Calculated properties

When O adatom on a bare InP(110) slab (coverage of 0.68 nm⁻²) is calculated with ωB97M-V//r2SCAN+rVV10 (remark: the same calculation in r2SCAN+rVV10 missed its lab check), the E_slab+ads − E_slab − E_ads,free is -4.19 eV and the adsorption energy E_ads, with ½ E(O2) as the adsorbate reference is -1.52 eV.
When the surface dissociation step SiH2Cl* + * → SiH2* + Cl* on Co/Si-terminated CoSi2(110) is calculated with harmonic transition-state theory on rev-vdW-DF2 (remark: this method missed its lab check on barriers), the log₁₀ of the forward rate constant kf (s⁻¹) at 200 °C is 7.7, the log₁₀ of the forward rate constant kf (s⁻¹) at 300 °C is 8.6, the log₁₀ of the forward rate constant kf (s⁻¹) at 400 °C is 9.3 and the log10 kb (s⁻¹ per site, unit coverages) at 300 °C is 8.7.
We ran PBEsol on rescaled r2SCAN geometries on a free-standing 1.17 nm thick (110) film of Nb (Im-3m) (5 atomic layers, 300 K, current along [1-1-1]) (remark: not checked against measurements) and found that its ballistic-limit G/W (chemical potential shift Δμ = -0.2 eV) is 23.6 G₀/nm, its ballistic-limit G/W (chemical potential shift Δμ = -0.1 eV) is 22.7 G₀/nm, its ballistic-limit G/W (chemical potential shift Δμ = +0.1 eV) is 19.5 G₀/nm and its ballistic-limit G/W (chemical potential shift Δμ = +0.2 eV) is 19.1 G₀/nm.
When O-deficient site (V_O) with 2 H added, close to the a-Al2O3/a-InGaZn4O7 interface (z = 5.2 Å into amorphous Al2O3, with z = 0 at interface 1) is calculated with hybrid DFT (HSE06) (remark: one site in one model), the net spin magnetic moment in charge state +2 is 0.00 μB.
We ran r2SCAN+rVV10//rev-vdW-DF2 on the Hacac/Ir(111) adsorption system (Hacac: acetylacetone (enol)) (remark: the same calculation in rev-vdW-DF2 missed its lab check) and found that its chemisorption or physisorption energy (negative if bound) is -1.98 eV and its formation energy referenced to gas-phase CH4, H2O and H2 is 4.04 eV.
When individual Al atom on a free-standing 1H-WS2 monolayer in which O occupies one S site of the upper S plane (as adsorbed, bottom-side approach) is calculated with r2SCAN+rVV10 (remark: the spin state depends on the k-mesh), the Hirshfeld moment on Al is 0.00 μB and the total magnetisation is 1 μB.
We ran PBEsol at r2SCAN's lattice on the N(O)–H(i) center in quartz (silica) (No. 154) (charge state +1, C1 symmetry) and found that its d(H···O) from the defect H to the closest acceptor it faces is 2.236 Å and its bond length r(N–H) in the defect centre is 1.042 Å.
We ran rev-vdW-DF2 on a bilayer of H-MoSTe (S-Mo-Te from the bottom) on MoSe2 sliding from AbA BcB to AbA CaC stacking (sites lettered from the bottom, anions in capitals, strained to a common lattice) (remark: not checked against measurements; sensitive to the choice of valence shells) and found that its interlayer binding energy (in AbA BcB stacking) is 23.57 meV/Å², its sliding barrier (out of AbA BcB stacking) is 23.72 meV per unit cell, its sliding barrier per area (out of AbA BcB stacking) is 2.489 meV/Å², its sliding energy barrier from AbA CaC stacking is 14.27 meV per unit cell and its peak interlayer shear stress (out of AbA BcB stacking) is 622 MPa.